Calculated properties

Within RPBE, Si substituting for Ti at the asymmetric 82° grain boundary (-1 3 -2)/(-1 0 1) in C54 TiSi2 (lowest arrangement found, 2.48 antisite atoms per nm², with a the shortest axis and c the longest) (remark: not checked against measurements) is found to have a segregation energy averaged over the antisite atoms (from a substitutional site in bulk TiSi<sub>2</sub>, negative = favourable) of -2.00 eV.